Ti4Ni2O (#227) was studied in BLYP (remark: in its own antiferromagnetic order), where its net magnetic moment equals 0.00 μB per atom.